Calculated properties

ordered Ge0.25Si0.75 in Pmn21, biaxially strained by +0.75% in the (001) plane by DFT (PBEsol) => lowest optical phonon at the zone centre (negative if imaginary) 97.27 cm⁻¹